Computed values

compound  space group  theory  volume-normalized absorption cross section of a small nanosphere in water (400–700 nm) [μm²/μm³]  volume-normalized absorption cross section of a small nanosphere in water (700–1350 nm) [μm²/μm³]
LiMnO$_{6}$Te  P312  r²SCAN  2.1  9.2
CoLa$_{3}$Y  C2/m  r²SCAN  16  4.9
BaIn$_{4}$Pd$_{2}$Pt  R-3m  r²SCAN  27  4.6
Co$_{2}$FeSi  P4/mmm  r²SCAN  11  7.1
LiSn3I8  R-3m  r²SCAN+rVV10  3.1  1.7
Bi$_{2}$CaNa$_{2}$Zn  Pmc2$_{1}$  r²SCAN+rVV10  8.5  1.5
Nb$_{4}$Ta$_{3}$Zr  P4/mmm  r²SCAN  17  3.5
InNi$_{4}$Sb$_{3}$Sr$_{2}$  P-4m2  r²SCAN  25  8.3